Compound	Space group	System	Functional	Solution energy of Sc on the Nb site [eV]	Enthalpy of solution of Sc substituting for Nb at the solubility limit [eV]	Volume change per Sc atom substituting for Nb [Å³]	Sc_Nb–vacancy binding energy [eV]
CrB-type NbB	Cmcm, No. 63	dilute Sc solute	r2SCAN	-0.45	0.17	1.9	-0.15